DFT results

When Cs2CuAuH6 (I4/mmm, #139) is calculated with r²SCAN, the field gradient Vzz (Cs) is -1.11 ×10²¹ V/m², the field gradient's asymmetry (Cs) is 0.00, the quadrupole coupling size (Cs) is 0.092 MHz, the highest NQR line (Cs) is 0.020 MHz, the field gradient Vzz (Cu) is -16.6 ×10²¹ V/m² and the field gradient's asymmetry (Cu) is 0.00.
We ran r²SCAN+rVV10 on AgGaGeSe4 (I-4, #82) and found that its field gradient Vzz (Ag) is 3.29 ×10²¹ V/m², its field gradient's asymmetry (Ag) is 0.00, its field gradient Vzz (Ga) is -0.41 ×10²¹ V/m², its field gradient's asymmetry (Ga) is 0.00, its quadrupole coupling size (Ga) is 1.71 MHz and its highest NQR line (Ga) is 0.855 MHz.
We ran r²SCAN+rVV10 on NSe2 (P1) and found that its elastic constant (C44) is 3.0 GPa, its elastic constant (C55) is 1.1 GPa, its elastic constant (C66) is 11.6 GPa, its elastic constant (C14) is -0.3 GPa, its elastic constant (C15) is 0.5 GPa and its elastic constant (C16) is 0.3 GPa.
When AgTaWO6 (P-31c, #163) is calculated with r²SCAN, the electron mass (in the ab plane) is 2.0 m_e and the electron mass (along c) is 3.0 m_e.
We ran r²SCAN on Cu5Si2S7 (Cc, #9) (remark: metallic, and in good metals electrons carry most of the heat) and found that its bulk over shear modulus is 2.50, its longitudinal sound speed is 5.74 km/s, its transverse sound speed is 2.93 km/s, its mean sound speed is 3.29 km/s, its Debye temperature is 377 K and its minimum lattice thermal conductivity is 0.96 W/(m K).
When DyAgPb (P63mc) is calculated with r²SCAN, the electrons per atom (filled shells, Pb 6p) is 3.3 and the band centre from the Fermi level (filled shells, Pb 6p) is -2.61 eV.
When Li2Ni2PtO6 (C2/m, #12) is calculated with r²SCAN+U, the energy of formation is -1.29 eV per atom.
When SrPd4Si4 (I4/m) is calculated with r²SCAN, the elastic constant (C16) is 13.7 GPa.
We ran r²SCAN+rVV10 on C12H22Br2MgN10O6 (P-1) and found that its bulk over shear modulus is 2.92, its longitudinal sound speed is 3.67 km/s, its transverse sound speed is 1.78 km/s, its mean sound speed is 2.00 km/s, its Debye temperature is 275 K and its minimum lattice thermal conductivity is 0.86 W/(m K).
When Rb2SeBr4 (I4/mmm, #139) is calculated with r²SCAN+rVV10, the calculated least direct gap is 2.09 eV.
When MgNiGe2 (P4/nmm) is calculated with r²SCAN, the states at the Fermi level is 0.30 per eV per atom.
We ran r²SCAN on Sc6RuGa5 (Cmmm, #65) and found that its energy of formation is -0.68 eV per atom.